Calculated properties

formula	system	theory	remark	result
thermal ALD of Ir on Ir(111) from Ir(Me-amd)(CO)2, then N2H4	doses: 10 Pa for 2 s then 100 Pa for 10 s, with 5 s purges, Me-amd: N,N'-dimethylacetamidinate	a mean-field microkinetic model on RPBE//rev-vdW-DF2 (worse than guessing on published processes)	this model missed its lab check; the model has no sink for the precursor's carbon, so any that stays limits growth; self-limited growth; growth that counts as self-limited may still rise with the dose	net GPC (Ir, 300 °C) 2.1 atoms/nm²; net GPC (Ir, 400 °C) 5.0 atoms/nm²
CpIr(CO)2/SiH3CH3 thermal ALD process for IrSi on Si-terminated IrSi(011) (b < a < c)	doses: 10 Pa for 2 s then 100 Pa for 10 s, with 5 s purges	a mean-field microkinetic model on r²SCAN+rVV10//rev-vdW-DF2 (worse than guessing on published processes)	this model missed its lab check; growth from the precursor alone may be false; the precursor already loosens a ligand as it lands; the model has no sink for the precursor's carbon, so any that stays limits growth; no growth of IrSi, with solid C favoured; that may be false, as this functional puts deposition too far uphill; not yet steady	net GPC (Ir, 100 °C) 0.00 atoms/nm²; net GPC (Si, 100 °C) 0.00 atoms/nm²; net GPC (Ir, 300 °C) 0.00 atoms/nm²; net GPC (Si, 300 °C) 0.00 atoms/nm²